Computed values

Formula & Symmetry & System & Method & Remark & Result \\
\hline
β-InSe & P63/mmc & Nb substituting for Se, 1 in 16 & rVV10 & - & net μ$_{spin}$ per cell 0.946 μB; maximum local spin moment 0.526 μB \\
ordered AlAs$_{0.4}$Sb$_{0.6}$ & #160 & neutral aluminum-site vacancy (V$_\text{Al}$) (site 5 of 5), 40-atom supercell & r2SCAN+D3(BJ)-ATM & doubtful & net μ$_{spin}$ per cell 1.029 μB \\
Ca$_{2}$LaTaN$_{4}$ & #31 & neutral antisite calcium on the tantalum sublattice (Ca$_\text{Ta}$), 32-atom supercell & TPSS & - & net μ$_{spin}$ per cell 0.942 μB; maximum local spin moment 0.400 μB \\
NiN2S2 & C2/m & neutral N vacancy, 35-atom cell & r2SCAN+rVV10 & doubtful: the moment doesn't fit the electron count, so bands are partly filled on this k-mesh & net μ$_{spin}$ per cell 0.556 μB; maximum local spin moment 0.118 μB \\
Sr3Sc4O9 & R3 & Hg substituting for Sc (site 2 of 4), 1 in 8 & EV93 & - & net μ$_{spin}$ per cell 1.001 μB; maximum local spin moment 0.137 μB \\
ordered Ga$_{0.875}$Al$_{0.125}$As & #8 & neutral arsenic-site vacancy (V$_\text{As}$) (site 8 of 8), 48-atom supercell & SCAN+rVV10 & doubtful & net μ$_{spin}$ per cell 0.375 μB; maximum local spin moment 0.048 μB \\
AgNCO & #11 & mercury replacing silver (Hg$_\text{Ag}$), site fraction 1/8 & r2SCAN+D3(BJ) & - & net μ$_{spin}$ per cell 1 μB; maximum local spin moment 0.279 μB \\
In$_{4}$Ga$_{2}$P$_{5}$As & #6 & neutral indium-site vacancy (V$_\text{In}$) (site 2 of 4), 24-atom supercell & HLE16 & doubtful & net μ$_{spin}$ per cell 1.068 μB; maximum local spin moment 0.242 μB \\
MnB2SnO6 & R-3 & neutral H interstitial, 40-atom cell & GGA-PBEsol & - & net μ$_{spin}$ per cell 19 μB; maximum local spin moment 4.268 μB \\
rhombohedral BFO & #161 & rhenium replacing iron (Re$_\text{Fe}$), site fraction 1/8 & WC & doubtful: the moment doesn't fit the electron count, so bands are partly filled on this k-mesh & net μ$_{spin}$ per cell 2.134 μB; maximum local spin moment 3.724 μB \\
CsH$_{4}$AlO$_{2}$F$_{4}$ & #15 & neutral fluorine-site vacancy (V$_\text{F}$) (site 1 of 2), 24-atom supercell & DD-r2SCANH & - & net μ$_{spin}$ per cell 1 μB; maximum local spin moment 0.044 μB \\
wolframite-type scandium tantalate & - & selenium replacing scandium (Se$_\text{Sc}$), site fraction 1/4 & GGA-PBEsol & - & net μ$_{spin}$ per cell 1 μB \\
GaAl$_{6}$Sb$_{7}$ & #160 & neutral antimony-site vacancy (V$_\text{Sb}$) (site 7 of 7), 42-atom supercell & HSE06 hybrid DFT & doubtful & net μ$_{spin}$ per cell 0.500 μB; maximum local spin moment 0.076 μB \\
Mg$_{4}$CdZn$_{3}$O$_{8}$ & #1 & neutral magnesium-site vacancy (V$_\text{Mg}$) (site 1 of 4), 32-atom supercell & GGA-PBEsol & doubtful: the moment doesn't fit the electron count, so bands are partly filled on this k-mesh & net μ$_{spin}$ per cell 1.509 μB; maximum local spin moment 0.301 μB \\
GdVO4 & I41/amd & Si substituting for O, 12.5% Si & GGA-PBEsol & - & net μ$_{spin}$ per cell 16 μB; maximum local spin moment 6.863 μB \\
Na$_{2}$ZnGeO$_{4}$ & #7 & nitrogen replacing oxygen (N$_\text{O}$) (site 1 of 4), site fraction 1/16 & r2SCAN meta-GGA & - & net μ$_{spin}$ per cell 1 μB; maximum local spin moment 0.656 μB \\
CsRbLa2O4 & P-6m2 & neutral O vacancy (site 1 of 2), 32-atom cell & GGA-PBEsol & doubtful & net μ$_{spin}$ per cell 0.267 μB; maximum local spin moment 0.017 μB \\
Zr3GeO8 & I-42m & Na substituting for Zr (8-fold site), 1 in 6 & r2SCAN+D3(BJ)-ATM & - & net μ$_{spin}$ per cell 3 μB; maximum local spin moment 0.594 μB \\
GaS & R-3m & Co substituting for S, 1 in 14 & vdW-DF2 & - & net μ$_{spin}$ per cell 1 μB; maximum local spin moment 1.211 μB \\
WAlO$_{4}$ & #12 & scandium replacing tungsten (Sc$_\text{W}$), site fraction 1/6 & GGA-PBEsol & - & net μ$_{spin}$ per cell 1 μB; maximum local spin moment 0.241 μB \\
wurtzite-derived magnesium germanium nitride & - & manganese replacing germanium (Mn$_\text{Ge}$), site fraction 1/8 & GGA-PBEsol & - & net μ$_{spin}$ per cell 2.999 μB; maximum local spin moment 2.532 μB \\
SnRuBa2O6 & Fm-3m, #225 & neutral oxygen vacancy, calculated in a cell of 30 atoms & HSE06 hybrid DFT & - & net μ$_{spin}$ per cell 6 μB; maximum local spin moment 1.325 μB \\
AlSeAt & #12 & neutral antisite aluminum on the selenium sublattice (Al$_\text{Se}$), 36-atom supercell & HSE06+D3(BJ) & - & net μ$_{spin}$ per cell 1 μB; maximum local spin moment 0.103 μB \\
Sc$_{3}$GaAl$_{4}$N$_{8}$ & #8 & titanium replacing scandium (Ti$_\text{Sc}$) (site 1 of 3), site fraction 1/6 & vdW-DF-cx & - & net μ$_{spin}$ per cell 0.996 μB; maximum local spin moment 0.640 μB \\
In$_{7}$AlP$_{7}$As & #6 & neutral phosphorus-site vacancy (V$_\text{P}$) (site 2 of 7), 32-atom supercell & DFT-LDA & doubtful & net μ$_{spin}$ per cell 0.336 μB; maximum local spin moment 0.065 μB \\
spinel GeCu$_{2}$O$_{4}$ & - & ruthenium replacing copper (Ru$_\text{Cu}$), site fraction 1/8 & r2SCAN+rVV10 & doubtful: the moment doesn't fit the electron count, so bands are partly filled on this k-mesh & net μ$_{spin}$ per cell 2.367 μB; maximum local spin moment 1.922 μB \\
MgBeZn$_{2}$Te$_{4}$ & #156 & aluminum replacing zinc (Al$_\text{Zn}$) (site 1 of 2), site fraction 1/8 & DD-RSH-CAM & doubtful & net μ$_{spin}$ per cell 0.000 μB; maximum local spin moment 0.000 μB \\
La$_{2}$NiGeO$_{6}$ & #12 & indium replacing germanium (In$_\text{Ge}$), site fraction 1/4 & r2SCAN meta-GGA & not the ground state & net μ$_{spin}$ per cell 7 μB; maximum local spin moment 1.625 μB \\
1T-platinum(IV) sulfide & #164 & vanadium replacing platinum, 16.7% V doping & GAM & doubtful & net μ$_{spin}$ per cell 1.062 μB \\
SrBi$_{2}$O$_{6}$ & #162 & ruthenium replacing bismuth (Ru$_\text{Bi}$), 6.25% Ru doping & GGA-PBEsol & - & net μ$_{spin}$ per cell 3 μB; maximum local spin moment 1.402 μB \\
wolframite indium tantalate & #13 & palladium replacing tantalum (Pd$_\text{Ta}$), site fraction 1/4 & r2SCAN meta-GGA & - & net μ$_{spin}$ per cell 1 μB; maximum local spin moment 0.288 μB \\
Cs$_{2}$CaH$_{4}$ & #139 & neutral calcium self-interstitial (Ca$_\text{i}$), 35-atom supercell & WC & - & net μ$_{spin}$ per cell 0.000 μB; maximum local spin moment 0.000 μB \\